We ran PW91 on trigonal WMo<sub>3</sub>N<sub>4</sub> in P-3m1 (+3% isotropic strain within the (0001) plane) and found that its computed band gap is 0.00 eV.

We ran GGA-PBE on triclinic HfGeSi<sub>2</sub>O<sub>8</sub> in P1 (remark: doubtful) and found that its mean electron mass is 2.55 electron masses.

We ran PBE+D3(BJ) on rhombohedral MoSTe in R3m and found that its volume is 20.3 Å³ per atom.

When trigonal TiWC in P3m1 is calculated with MACE-MPA-0 (machine-learned potential), the bulk modulus is 262 GPa.